TiMnSe4(0001) slab in P-3m1, No. 164
functional: r2SCAN meta-GGA
surface energy σ: 0.0 J m-2

ZrMoSi in Pnma, (001) surface
functional: r2SCAN meta-GGA
surface energy σ: 2.5 J m-2

Mg2AlSbN4 in Pmn21, (120) surface
functional: r2SCAN meta-GGA
surface energy σ: 1.6 J m-2

ordered YMg0.5Zn1.5(10-10) slab in P-3m1, No. 164
functional: r2SCAN meta-GGA
surface energy σ: 1.2 J m-2

CuSmBaS3(130) slab in Cmcm, No. 63
functional: r2SCAN meta-GGA
surface energy σ: 0.5 J m-2

Ag2CdSiS4 in I-42m, (001) surface
functional: r2SCAN meta-GGA
remark: may be polar
surface energy σ: 1.1 J m-2

C6O3N6(010) slab in P21, No. 4
functional: r2SCAN+rVV10
surface energy σ: 0.2 J m-2

HgCu2O4(110) slab in I41/a, No. 88
functional: r2SCAN meta-GGA
surface energy σ: 1.1 J m-2

Al2Ti6C(211) slab in Fm-3m, No. 225
functional: r2SCAN meta-GGA
surface energy σ: 2.1 J m-2

ordered BeTe0.75Se0.25(110) slab in I-42m, No. 121
functional: r2SCAN+rVV10
surface energy σ: 0.6 J m-2

InCu2S3(132) slab in Fdd2, No. 43
functional: r2SCAN meta-GGA
surface energy σ: 0.6 J m-2

Zn2SnO4 in Pnma, (010) surface
functional: r2SCAN meta-GGA
surface energy σ: 0.6 J m-2

PbSc3N2 in P63/mmc, (10-11) surface
functional: r2SCAN meta-GGA
surface energy σ: 1.4 J m-2

RaYInO4 in Pca21, (001) surface
functional: r2SCAN meta-GGA
remark: may be polar
surface energy σ: 1.2 J m-2

BaBS3 in P1, (101) surface
functional: r2SCAN meta-GGA
surface energy σ: 0.4 J m-2

RbN3 in P4/mmm, (210) surface
functional: r2SCAN meta-GGA
surface energy σ: 0.2 J m-2

fluorite-type Sn2Pt(111) slab
functional: r2SCAN meta-GGA
surface energy σ: 0.6 J m-2

Cr2NaRb3O8(0001) slab in P-3m1, No. 164, spin polarization neglected
functional: r2SCAN meta-GGA
surface energy σ: 0.3 J m-2

Os3Si7(111) slab in Im-3m, No. 229
functional: r2SCAN meta-GGA
surface energy σ: 1.5 J m-2

RhTc8(211) slab in I4/mmm, No. 139
functional: r2SCAN meta-GGA
surface energy σ: 2.7 J m-2

Ga2InNi3(0001) slab in P6/mmm, No. 191, spin polarization neglected
functional: DFT (PBEsol)
surface energy σ: 1.5 J m-2

Li2Ca2Cu15 in R-3m, (10-10) surface
functional: r2SCAN meta-GGA
surface energy σ: 1.4 J m-2

IrSb in P63/mmc, (20-21) surface
functional: DFT (PBEsol)
surface energy σ: 1.1 J m-2

Hg2Tl5Te5(30-2) slab in C2/m, No. 12
functional: r2SCAN+rVV10
remark: perhaps lowered by a distortion
surface energy σ: 0.4 J m-2